Computed values

r2SCAN predicts that the Fe-Ru-Ni-Cu compound Fe2RuNi2Cu [C2] (remark: doubtful) has a mixing energy relative to Ru3Ni2Cu and Fe3Ni2Cu in the C2 structure of 15.93 meV/atom.